DFT results

## YSc2AlN4 [Pmmm, #47]
optB88-vdW results
m_e*: 0.27 m₀

## Ag2GeS3 [Cc]
GGA-PBEsol results
remark: doubtful: the gap is so narrow that the bands may be inverted
m_e*: 0.08 m₀

## Na3Ba3As2Bi [P-62m], at 1.5 GPa
HSE06 results
m_e*: 0.21 m₀

## Pb4S3Te [C2/m, #12], +1.5% strain applied along the [100] axis
r²SCAN results
m_e*: 0.17 m₀

## α-KrF2
r2SCAN+D3(BJ) results
m_e*: 1.12 m₀

## C6H4Br2S [P21/c, #14], external pressure of 0.5 GPa
SG4 results
remark: doubtful
m_e*: 5.92 m₀

## C22H12N2O2S [P-1, #2], external pressure of 1 GPa
TM results
remark: doubtful
m_e*: 4.68 m₀

## Ti3Ni3PtSb4 [Cm, #8]
BEEF-vdW results
m_e*: 0.87 m₀